According to MGGAC, Hf3ZrS5Te3 (P3m1) (+1.6% biaxial strain in the (0001) plane) has a calculated band gap of 0.2 eV.
At the PET-OMat-S (machine-learned potential) level, MnZn2 (P4/mmm) (remark: not the ground state) shows a Voigt–Reuss–Hill shear modulus of 29.29 GPa, a modulus of elasticity (Hill average) of 76.05 GPa, a stiffness matrix element C11 of 121.1 GPa, a stiffness matrix element C12 of -5.95 GPa, a stiffness matrix element C13 of 58.99 GPa and a stiffness matrix element C33 of 146.8 GPa.
At the TM level, Mg2ScVO6 (R3, rhombohedral) shows a CBM effective mass of 3.43 mₑ.
At the BEEF-vdW level, LaNiSb (P6_3/mmc, hexagonal) shows a DOS near EF (about ±0.4 eV) of 0.563 states/eV per atom.
According to GFN1-xTB (tight binding), Ga2AlPAs2 (P3m1, trigonal) has a lowest zone-centre optic mode frequency (negative when imaginary) of 34.70 cm-1.
At the DFT-PBEsol level, Cs2ScI5 (P4/mmm) (+1.5% uniaxial strain along [001], other dimensions held) (remark: doubtful) shows a CBM effective mass of 2.37 mₑ.
According to GFN1-xTB (tight binding), anti-CdI2-type Ti2O (P-3m1, trigonal) has a DOS near EF (about ±0.2 eV) of 2.302 states/eV per atom and a mean magnitude of the group velocity on the Fermi surface of 0.797 10⁵ m/s.
At the SevenNet-l3i5 (machine-learned potential) level, Ag4In3Sn2Sb (P3m1, trigonal) shows a volume of 25 Å3/atom.
According to vdW-DF, KAuCdS2 (P2/c) (-0.5% uniaxial strain along [100]) has a CBM effective mass of 0.45 mₑ.
According to WC, In3Ga2AsSb4 (R3m, rhombohedral) (+1% biaxial strain in the (0001) plane) has a calculated band gap of 0.0 eV.
At the DFT-r2SCAN level, InGa2NAsP (Pm, monoclinic) shows a volumetric mass density of 5.335 g/cc, an average nearest-neighbor distance ⟨dNN⟩ of 2.205 Å, a unit cell dimension a of 6.589 Å, a cell parameter along the b axis of 3.801 Å, a lattice parameter c of 9.299 Å and an angle β between the conventional lattice vectors a and c of 90.03 deg.
According to DFT-PBEsol, MgZn7O8 (Cm, monoclinic) has a CBM effective mass of 0.17 mₑ.
At the PET-OMat-S (machine-learned potential) level, Sc4TiCd5 (P4/mmm, tetragonal) (+1% biaxial strain in the (110) plane) shows an E(ε) − E(0) of 1.920 meV atom⁻¹ and a direction-averaged in-plane stress σip (positive for tension) of 1.402 GPa.
At the DFT-HSE06 level, TiFeN (P4/nmm) (spins 90° spiral) shows a magnetic moment of 0.0 μB/atom.
At the r2SCAN+rVV10 level, MoNi3 (R-3m, rhombohedral) shows a DOS near EF (about ±0.2 eV) of 1.258 states/eV per atom, a mean magnitude of the group velocity on the Fermi surface of 3.094 10⁵ m/s, a near-EF spin polarization of -49.93 % and a highest spin magnetic moment among all atomic sites of 0.707 Bohr magnetons.
According to DFT (LDA), Ge2SeTe (Pmn21) (+2.4% biaxial strain in the (010) plane) has a mh* (harmonic average over directions) of 0.365 mₑ.
At the GW (G₀W₀@PBE) level, RbReO4 (I41/a) (+3% biaxial strain in the (100) plane, other dimensions held) shows a calculated band gap of 7.3 eV.
At the DFT-PBEsol level, K2HfRuO6 (Fm-3m, cubic) (remark: doubtful) shows a Voigt–Reuss–Hill shear modulus of 107.2 GPa, a modulus of elasticity (Hill average) of 267.7 GPa, a stiffness matrix element C11 of 393.0 GPa, a stiffness matrix element C12 of 69.86 GPa, a stiffness matrix element C44 of 80.97 GPa and a Poisson's ratio νH in the Hill approximation of 0.249.
According to DFT-HSE06, MgLuNi2P2 (P-3m1, trigonal) (on the lattice of MgLaNi2P2) has a calculated band gap of 0.0 eV.
At the DFT-PBEsol level, CoPdB2 (P2_1/c, monoclinic) (+2% uniaxial strain along [010]) shows a unit cell dimension a of 6.157 Å, a cell parameter along the b axis of 4.126 Å, a lattice parameter c of 5.622 Å, a volumetric mass density of 8.696 g/cc, an average nearest-neighbor distance ⟨dNN⟩ of 1.969 Å and a shortest B–neighbor distance in the first coordination shell of 1.722 Å.
At the EAM (force field) level, FePt6Ni (P4/mmm, tetragonal) shows a Voigt–Reuss–Hill shear modulus of 76.21 GPa, a modulus of elasticity (Hill average) of 208.9 GPa, a highest Γ-point phonon frequency of the simulation cell of 204.2 cm-1, a Poisson's ratio νH in the Hill approximation of 0.371, a polycrystalline P-wave velocity of 4.398 km s⁻¹ and an isotropic aggregate VS of 1.992 km s⁻¹.
According to DFT-r2SCAN, SnZn5S2Se4 (C2/m, monoclinic) has a volumetric mass density of 5.493 g/cc, an average nearest-neighbor distance ⟨dNN⟩ of 2.489 Å, a unit cell dimension a of 15.88 Å, a cell parameter along the b axis of 3.884 Å, a lattice parameter c of 8.312 Å and an angle β between the conventional lattice vectors a and c of 103.1 deg.
According to DFT-HSE06, NpNi2Ge2 (I4/mmm) (remark: not the ground state) has a volume of 16 Å3/atom.
According to DFT-PBEsol, Ag8SiGe3S12 (P1) has a CBM effective mass of 0.18 mₑ.
According to DFT-r2SCAN, B2Al5P7 (R3m, rhombohedral) (at 6 GPa) has a unit cell dimension a of 3.613 Å, a lattice parameter c of 63.39 Å, a volumetric mass density of 2.596 g/cc, an average nearest-neighbor distance ⟨dNN⟩ of 2.164 Å, a shortest P–neighbor distance in the first coordination shell of 1.950 Å and a maximum first-shell bond length around phosphorus of 2.326 Å.
At the r2SCAN+rVV10 level, C42H24N16S2 (P-1, triclinic) shows a DOS near EF (about ±0.4 eV) of 0.064 states/eV per atom.
At the DFT-r2SCAN level, Hg2Be3Se3Te2 (Cm, monoclinic) shows a mh* (harmonic average over directions) of 0.401 mₑ.
At the DFT-PBEsol level, Sn2Pb3Si3 (Amm2) (-0.75% biaxial strain in the (001) plane) (remark: doubtful: the k-mesh, or the interpolation on it, may be too coarse) shows a DOS near EF (about ±0.2 eV) of 0.151 states/eV per atom.
At the B3PW91 level, TlC4O2F2 (P-1, triclinic) (+1.5% uniaxial strain along [010], other dimensions held) shows a calculated direct gap Eg,dir of 4.488 eV.
According to DFT-PBEsol, Ra2SH2 (I4/mmm, tetragonal) has a refractive index at 193 nm of 1.670, an optical extinction coefficient at a wavelength of 193 nm of 1.827, a direction-averaged n(0) of 2.284 and a signed birefringence (nε − nω) of 0.031.
At the HSE06@PBE level, Ga2InP3 (P3m1, trigonal) shows a calculated band gap of 1.7 eV.
At the DFT-r2SCAN level, In6N4PAs (P3m1, trigonal) (at 4 GPa) shows a relative change in volume ΔV/V0 of -3.692 %.